Simulation summary

ThCu4Ag (F-43m), (111) surface; the study of adsorption in HSE06+D4 (starting from r2SCAN's structures); HSE06+D4 adsorption energy of sulfur: -2.58 eV
hollandite KV<sub>4</sub>O<sub>8</sub>; r²SCAN; magnetization M: 0.4 μ_B/atom
Ni4GaGe3 (Cm); r²SCAN; calculated energy band gap: 0.0 eV
Zn<sub>2</sub>SiO<sub>4</sub> phase II, substitutional Bi impurity at the Si site; r2SCAN, against HSE06's band edges; donor energy level below the bottom of the conduction band: 2.50 eV; acceptor level above the VBM: 3.18 eV; distance of the deepest charge transition level from the closer band edge: 2.24 eV
(010)-oriented KGe<sub>3</sub>AsP<sub>2</sub> surface (Pmc2<sub>1</sub>); r2SCAN+rVV10; surface energy σ: 0.4 J/m^2
LiZn<sub>2</sub>AlSe<sub>4</sub> (I-42m); r²SCAN; magnetization M: 0.0 μ_B/atom
EuBr3 (Cmcm), (021) surface; r2SCAN+rVV10; E<sub>vac</sub> − E<sub>F</sub>: 7.1 eV
LuScN<sub>2</sub> (R-3m); HSE; calculated E<sub>g</sub>^dir: 1.73 eV; calculated SOC-corrected band gap: 0.80 eV
Cu<sub>3</sub>NbSe<sub>4</sub> (I-42m); r²SCAN; magnetization M: 0.0 μ_B/atom
Pd5B (P21/c), (010) surface; RPBE (remark: on (010), next to B and Pd); dissociation barrier of adsorbed O<sub>2</sub> (RPBE): 0.28 eV; RPBE energy of O<sub>2</sub> fragments coadsorbed on neighboring sites: -2.28 eV
Sc<sub>3</sub>MgN (Pm-3m); r²SCAN; modulus of rigidity: 61 GPa; elastic modulus (E): 152 GPa
(301)-oriented Ho<sub>2</sub>MgGe<sub>2</sub> surface (P4/mbm); r²SCAN; surface energy σ: 1.4 J/m^2
(11-23)-oriented Sc<sub>2</sub>RuZn<sub>3</sub> surface (R-3m); r2SCAN+rVV10; surface energy σ: 1.8 J/m^2
HfVO4 (C2/m); HSE; calculated energy band gap: 3.2 eV
Ti3Co5B2 (P4/mbm); r²SCAN; magnetization M: 0.0 μ_B/atom
AgAl<sub>5</sub>S<sub>8</sub> (F-43m), substitutional P impurity at the S site; a hydrogen-like model (on r2SCAN's band mass) (remark: a hydrogen-like estimate); distance of the deepest charge transition level from the closer band edge: 0.12 eV; acceptor transition level of the dopant relative to the valence-band maximum: 0.12 eV
ScZr3 (P63/mmc), no spin; r2SCAN+rVV10; formation enthalpy: 0.0 eV atom⁻¹
Ag<sub>2</sub>P<sub>3</sub> (C2/m); r²SCAN; modulus of rigidity: 21 GPa; elastic modulus (E): 57 GPa
CdP<sub>4</sub> (P2<sub>1</sub>/c); HSE; HSE06 hole complexity factor: 1.2; smallest principal hole effective mass (HSE06): 0.15 m_e; HSE06 hole effective mass along the heaviest direction: 0.74 m_e; min[E<sub>VB1</sub>(k) − E<sub>VB2</sub>(k)] for the top two valence bands near the VBM (HSE06): 0.60 eV; assured hole complexity factor calculated with the HSE06 hybrid functional: 1.2; assured hole DOS mass m<sub>dh</sub> calculated with the HSE06 hybrid functional: 0.30 m_e
(13-1)-oriented AgAu<sub>5</sub> surface (C2/m); r²SCAN; surface energy σ: 0.9 J/m^2
Ta36B24F (P4/m), no spin; r²SCAN; volume: 13 Å^3/atom
Mg<sub>18</sub>Hg<sub>17</sub>MnS<sub>36</sub> (C2); r2SCANh; volume: 24 Å^3/atom
(321)-oriented Fe<sub>7</sub>Pt surface (Im-3m); r²SCAN; surface energy σ: 2.5 J/m^2
Cu2MgSiTe4 (I-42m); an optimally tuned hybrid with spin-orbit coupling; calculated energy band gap: 1.6 eV
Ag<sub>2</sub>ZnSnSe<sub>2</sub>S<sub>2</sub> (P1); r2SCAN+rVV10; magnetization M: 0.0 μ_B/atom
anti-bixbyite Zn<sub>3</sub>N<sub>2</sub>; r2SCAN+rVV10; bulk modulus: 156 GPa
Na<sub>2</sub>CrF<sub>4</sub> (P2<sub>1</sub>/c); a search for hops corrected in HSE06 (with a learned potential, which alone relaxed some or all structures); V_F hopping barrier E<sub>mig</sub> for the easiest percolating pathway at the HSE06 level: 0.483 eV
SrSn<sub>2</sub>P<sub>2</sub> (R-3m); r2SCAN+rVV10; bulk modulus: 51 GPa
(010)-oriented Ag<sub>2</sub>NiF<sub>4</sub> surface (Pbam), slab: large; learned potential, on a structure that it relaxed and DFT didn't; CO adsorption energy E<sub>ads</sub> by machine-learned force field (MLFF-optimised geometry, not re-optimised with DFT): -0.55 eV
ScInSe<sub>3</sub> (R3m); r2SCAN+rVV10; bulk modulus: 37 GPa
K<sub>3</sub>Mg<sub>2</sub>F<sub>7</sub> (I4/mmm); r²SCAN; theoretical density: 2.99 g/cm3; energy relative to competing phases: 0 meV atom⁻¹; crystal binding energy relative to isolated atoms: 4.48 eV atom⁻¹
Sc<sub>17</sub>Ir<sub>6</sub>VO<sub>36</sub> (P1); r²SCAN (remark: the magnetic order is undecided); maximum on-site magnetic moment: 1.51 Bohr magnetons; μ_0M_s: 0.03 T; energy change from FM to the most stable non-FM ordering: 0.0 meV per magnetic atom